DFT results

At the r2SCAN meta-GGA level, Pd at the Cu(111)/β-Si$_{3}$N$_{4}$(0001) coincidence interface (one solute atom per 0.50 nm², matched at 9:1 surface cells, rotated by 0°, Si3N4 strained by -0.3% and -0.3%) (remark: not checked against measurements; an idealized interface, with no sites tried inside the Si3N4; the conductor would break within itself first; the fracture surfaces are metastable; includes a transfer of charge that parted faces wouldn't have) shows a free-surface segregation energy from a substitutional site in bulk Cu (negative if bound) (solute on the Si3N4 fracture surface) of 0.42 eV.
At the r2SCAN meta-GGA level, interfacial Ag in the Cu(111)/SiO$_{2}$(0001) coincidence interface (crystalline SiO$_{2}$, α-quartz structure, O-terminated) (one solute atom per 0.66 nm², matched at 4:1 surface cells, rotated by 0°, SiO2 strained by 2.8% and 2.8%) (remark: not checked against measurements; an idealized interface, with no sites tried inside the SiO2; the conductor would break within itself first; the bare oxygen-rich face may have a lower form) shows a free-surface segregation energy from a substitutional site in bulk Cu (negative if bound) (solute on the Cu fracture surface) of -0.92 eV.
According to r2SCAN meta-GGA, Ag segregated to the coincidence interface between Cu(111) and C-terminated 3C-SiC($\bar{1}$$\bar{1}$$\bar{1}$) (one solute atom per 0.72 nm², matched at 13:9 surface cells, rotated by 13.9°, SiC strained by -1.4% and -1.4%) (remark: not checked against measurements; an idealized interface, with no sites tried inside the SiC; includes a transfer of charge that parted faces wouldn't have) has a free-surface segregation energy from a substitutional site in bulk Cu (negative if bound) (solute on the SiC fracture surface) of 0.00 eV.
According to r2SCAN meta-GGA, Ru segregated at the Σ5 (210)[001] symmetric tilt grain boundary in fcc Cu (one solute atom per 0.86 nm²) (remark: not checked against measurements) has a free-surface segregation energy from a substitutional site in bulk Cu (negative if bound) (solute at its most stable site on either fracture surface) of -0.12 eV.
According to r2SCAN meta-GGA, Ru at the coincidence interface of Cu(111) with Ta-terminated trigonal Ta2N(0001) (one solute atom per 0.72 nm², matched at 13:9 surface cells, rotated by 13.9°, Ta2N strained by -1.2% and -1.2%) (remark: not checked against measurements; an idealized interface, with no sites tried inside the Ta2N; the conductor would break within itself first) has a free-surface segregation energy from a substitutional site in bulk Cu (negative if bound) (solute on the Cu fracture surface) of 0.12 eV.
At the r²SCAN+rVV10 level, S at the coincidence interface of Cu(111) with two sheets of graphene (one solute atom per 0.66 nm², matched at 12:13 surface cells, rotated by 16.1°, graphene strained by -1.5% and -1.5%) (remark: not checked against measurements; an idealized interface, with no sites tried inside the graphene) shows a free-surface segregation energy from a substitutional site in bulk Cu (negative if bound) (solute on the graphene fracture surface) of 2.03 eV.
According to r2SCAN meta-GGA, S at the Cu/TaN coincidence phase boundary, (111) plane of Cu against the N-terminated (0001) plane of WC-type TaN (one solute atom per 0.66 nm², matched at 4:3 surface cells, rotated by 30°, TaN strained by -0.6% and -0.6%) (remark: not checked against measurements; an idealized interface, with no sites tried inside the TaN; the fracture surfaces are metastable; the host has moments that may be an artifact) has a free-surface segregation energy from a substitutional site in bulk Cu (negative if bound) (solute on the TaN fracture surface) of -2.15 eV.
At the r2SCAN meta-GGA level, interfacial Ni in the Cu(111)/Ti-TiN(111) coincidence interface (Ti-terminated TiN) (one solute atom per 0.66 nm², matched at 4:3 surface cells, rotated by 30°, TiN strained by -2.4% and -2.4%) (remark: not checked against measurements; an idealized interface, with no sites tried inside the TiN; the conductor would break within itself first) shows a free-surface segregation energy from a substitutional site in bulk Cu (negative if bound) (solute on the TiN fracture surface) of 0.25 eV.
According to r2SCAN meta-GGA, Ru at the coincidence interface of Cu(111) with bcc Ta(110) (one solute atom per 0.78 nm², matched at 14:10 surface cells, rotated by 10.2°, Ta strained by 3.1% and -2.7%) (remark: not checked against measurements; an idealized interface, with no sites tried inside the Ta; the conductor would break within itself first) has a free-surface segregation energy from a substitutional site in bulk Cu (negative if bound) (solute on the Cu fracture surface) of 0.13 eV.
According to r2SCAN meta-GGA, Hf solute atom at a CSL interface of Cu(111) and Ru(0001) (one solute atom per 0.72 nm², matched at 13:12 surface cells, rotated by 16.1°, Ru strained by -2.7% and -2.7%) (remark: not checked against measurements; an idealized interface, with no sites tried inside the Ru; the conductor would break within itself first) has a free-surface segregation energy from a substitutional site in bulk Cu (negative if bound) (solute on the Cu fracture surface) of -0.25 eV.
According to r2SCAN meta-GGA, Cl at the Cu(111)/N-terminated wurtzite AlN(000$\bar{1}$) coincidence interface (one solute atom per 0.72 nm², matched at 13:9 surface cells, rotated by 13.9°, AlN strained by -2.2% and -2.2%) (remark: not checked against measurements; an idealized interface, with no sites tried inside the AlN; the fracture surfaces are metastable; the conductor would break within itself first; includes a transfer of charge that parted faces wouldn't have) has a free-surface segregation energy from a substitutional site in bulk Cu (negative if bound) (solute on the AlN fracture surface) of -3.02 eV.